Calculated properties

Within HSE06 hybrid DFT, trigonal Ga2Ca2Se2S3 in P-3m1 is found to have a net magnetic moment μ of 0.00 μB per atom.

Within HSE06 hybrid DFT, monoclinic MnI2O6 in P21 is found to have a net magnetic moment μ of 0.00 μB per atom.

Within r2SCAN meta-GGA, Cr3Ir in Pm-3n is found to have a net magnetic moment μ of 0.00 μB per atom.

cubic PdV6Ge in Pm-3 was studied in r2SCAN meta-GGA, where its net magnetic moment μ equals 0.00 μB per atom.

tetragonal AlGaAu2Se4 in I-4 was studied in r²SCAN+rVV10, where its net magnetic moment μ equals 0.00 μB per atom.

Within r2SCAN meta-GGA, orthorhombic ZnTi3N in Cmcm is found to have a net magnetic moment μ of 0.00 μB per atom.

Within r2SCAN meta-GGA, rhombohedral Re3VSc2 in R-3m (remark: the magnetic order is undecided) is found to have a net magnetic moment μ of 0.03 μB per atom.

Within r2SCAN meta-GGA, HfNbSn in I4/mmm is found to have a net magnetic moment μ of 0.00 μB per atom.

Within r2SCAN meta-GGA, tetragonal Zr3CeO8 in I-42m is found to have a net magnetic moment μ of 0.00 μB per atom.

Within r2SCAN meta-GGA, orthorhombic Mg2BaO3 in Cmc21 is found to have a net magnetic moment μ of 0.00 μB per atom.

Within r2SCAN meta-GGA, tetragonal In2MgO4 in P4122 is found to have a net magnetic moment μ of 0.00 μB per atom.

Within HSE06 hybrid DFT, triclinic HfCa4N4 in P-1 is found to have a net magnetic moment μ of 0.00 μB per atom.

AlZr2C MAX phase in P63/mmc was studied in r2SCAN meta-GGA, where its net magnetic moment μ equals 0.00 μB per atom.

Within r²SCAN+D4, orthorhombic ThSmPo6 in Amm2 (remark: 4f moments left out) is found to have a net magnetic moment μ of 0.00 μB per atom.

tetragonal SnPbTe2 in P4/mmm was studied in r²SCAN+rVV10, where its net magnetic moment μ equals 0.00 μB per atom.

monoclinic ZnAgPO4 in P21/c was studied in r2SCAN meta-GGA, where its net magnetic moment μ equals 0.00 μB per atom.

tetragonal MnMoV4 in P4/mmm was studied in r²SCAN+rVV10, where its net magnetic moment μ equals 0.00 μB per atom.

orthorhombic InBaAs in Pnma was studied in r2SCAN meta-GGA, where its net magnetic moment μ equals 0.00 μB per atom.

hexagonal Ru7Mo in P-6m2 was studied in MS2, where its net magnetic moment μ equals 0.00 μB per atom.

Within r2SCAN meta-GGA, orthorhombic Co2Ta3Hf in Fmm2 is found to have a net magnetic moment μ of 0.00 μB per atom.

rhombohedral Cs2PtI6O18 in R-3 was studied in r2SCAN meta-GGA, where its net magnetic moment μ equals 0.00 μB per atom.

rhombohedral NbTe2 in R3m was studied in r²SCAN+rVV10 (remark: the magnetic order is undecided), where its net magnetic moment μ equals 0.29 μB per atom.

Within r²SCAN+rVV10, tetragonal AuPdCs2Br6 in I4/mmm is found to have a net magnetic moment μ of 0.00 μB per atom.

orthorhombic GeVO4 in Cmmm was studied in r²SCAN+U, where its net magnetic moment μ equals 0.00 μB per atom.